In$_{2}$SnTe$_{4}$ (space group C2/c) / r²SCAN+rVV10 / E$_{form}$ -0.34 eV/atom
Pt2PdSi (space group Pnma) / GGA-PBE / E$_{form}$ -0.55 eV/atom
V$_{2}$F$_{9}$ (space group R$\bar{3}$) / r²SCAN+U / E$_{form}$ -2.80 eV/atom
NaNiMoF$_{6}$ (space group R3) / r²SCAN+U / E$_{form}$ -2.66 eV/atom
K$_{2}$AuBi (space group Cmcm) / r²SCAN+rVV10 / E$_{form}$ -0.49 eV/atom
wurtzite BP (space group P63mc) / r2SCAN meta-GGA / E$_{form}$ -0.47 eV/atom; vs experimental value: BP (phase not stated): formation enthalpy = -27.6 kcal/mol, or -0.598 eV/atom (298 K, crystalline, fluorine bomb calorimetry)
Ti2ClF5 (space group C2/m) / r²SCAN+rVV10 / E$_{form}$ -3.33 eV/atom
Cs$_{3}$AuSn$_{4}$ (space group Pmmn) / r2SCAN meta-GGA / E$_{form}$ -0.43 eV/atom
LiTlSnTe2 (space group P4/nmm) / r²SCAN+rVV10 / E$_{form}$ -0.51 eV/atom
LiMn$_{2}$Cr$_{3}$O$_{8}$ (space group R3m) / r²SCAN+U / E$_{form}$ -2.28 eV/atom
PbOs$_{2}$O$_{6}$ (space group Amm2) / r2SCAN meta-GGA / E$_{form}$ -1.13 eV/atom
HgHfO$_{3}$ (space group R$\bar{3}$c) / r²SCAN+rVV10 / E$_{form}$ -2.43 eV/atom
KCu$_{4}$Te$_{4}$ (space group P$\bar{6}$m2) / r2SCAN meta-GGA / E$_{form}$ -0.28 eV/atom
ScTa$_{5}$Pt$_{2}$ (space group P$\bar{4}$m2) / GGA-PBE / E$_{form}$ -0.43 eV/atom
AcMg$_{2}$FeH$_{8}$ (space group P$\bar{3}$m1) / r2SCAN meta-GGA / E$_{form}$ -0.41 eV/atom
YCoGa$_{2}$ (space group Cmmm) / r2SCAN meta-GGA / E$_{form}$ -0.53 eV/atom
NiCoAl2O6 (space group R3) / r²SCAN+U / E$_{form}$ -2.20 eV/atom
SrP$_{2}$N$_{4}$ (space group Ama2) / r2SCAN meta-GGA / E$_{form}$ -1.03 eV/atom
B$_{14}$Se$_{5}$ (space group P1) / r²SCAN+rVV10 / E$_{form}$ -0.08 eV/atom
BaNi$_{4}$O$_{8}$ (space group R$\bar{3}$m) / r²SCAN+U / E$_{form}$ -1.25 eV/atom
Ba$_{2}$RhNbO$_{6}$ (space group P4/mmm) / r2SCAN meta-GGA / E$_{form}$ -2.63 eV/atom
UMn4P2 (space group P42/mnm) / r²SCAN+rVV10 / E$_{form}$ -0.66 eV/atom
Li2SnV3O8 (space group Cc) / r²SCAN+U / E$_{form}$ -2.38 eV/atom
Cs$_{2}$LiMnH$_{6}$ (space group P$\bar{3}$m1) / r2SCAN meta-GGA / E$_{form}$ -0.30 eV/atom
Ti$_{2}$B$_{2}$C (space group R$\bar{3}$m) / GGA-PBE / E$_{form}$ -0.97 eV/atom
Tl$_{4}$SiS$_{4}$ (space group Cc) / GGA-PBE / E$_{form}$ -0.54 eV/atom
GeSbI$_{2}$ (space group P$\bar{3}$m1) / r²SCAN+rVV10 / E$_{form}$ -0.21 eV/atom
SrYb$_{4}$O$_{5}$ (space group R$\bar{3}$m) / r2SCAN meta-GGA / E$_{form}$ -3.12 eV/atom
TlNiF$_{5}$ (space group C2/c) / r²SCAN+U / E$_{form}$ -2.07 eV/atom
barium hexafluorohafnate (BaHfF$_{6}$) (space group R$\bar{3}$) / HSE06 hybrid DFT / E$_{form}$ -4.02 eV/atom
niobium diphosphide (NbP$_{2}$) (space group Cmc2$_{1}$), non-spin-polarized / r2SCAN meta-GGA / E$_{form}$ -0.71 eV/atom
Fe2Al2Mo2O13 (space group P312) / r2SCAN meta-GGA / E$_{form}$ -2.08 eV/atom